{"compound": "4H-SiC (P63mc) with Sb on 6.25% of the C sites (3.0×10²¹ cm⁻³)", "system": "periodic array of neutral dopants, site beside 4 Si (hexagonal), at the undoped r2SCAN lattice, site symmetry 3m, no spin-orbit coupling", "method": "TASK on r²SCAN geometries", "remark": "not checked against measurements; another form is close in energy, and other methods may prefer it; the valence band edge is ill-defined", "theoretical mean energy of the minority-spin Sb p level in the gap (above the valence band edge) [eV]": 1.43, "theoretical bottom of the minority-spin Sb p level in the gap (above the valence band edge) [eV]": 1.10, "theoretical top of the minority-spin Sb p level in the gap (above the valence band edge) [eV]": 1.98, "filling of the minority-spin Sb p level in the gap [%]": 97, "share on Sb of the minority-spin Sb p level in the gap [%]": 43}